{"compound": "C8 Si5 Zr3", "space_group": "P-4, no. 81", "system": "P(Si) defect (site 4 of 4), 1 of 10 replaced", "method": "LDA", "lattice constant a [Å]": 4.616, "lattice constant c [Å]": 8.994, "mean distance from the doped site to its 4 nearest neighbours [Å]": 1.854, "change in volume per atom [%]": -0.708}
{"compound": "Br1 In1 Sb2 Se4", "space_group": "C2/m, no. 12", "system": "two-dimensional (2D) nanosheet, layer count 1", "method": "LDA", "electron affinity [eV]": 4.65}
{"compound": "CuPt-type Ga2AsSb", "system": "Sn(Sb) defect, 25% Sn doping", "method": "GGA-PBE", "lattice constant a [Å]": 4.207, "lattice constant c [Å]": 21.09, "mean distance from the doped site to its 4 nearest neighbours [Å]": 2.623, "change in volume per atom [%]": -0.099}
{"compound": "Be2 Nb1 Si2 Y1", "space_group": "P-3m1, no. 164", "method": "GGA-PBEsol", "density of states within about 0.4 eV of the Fermi level [states/eV per atom]": 0.251}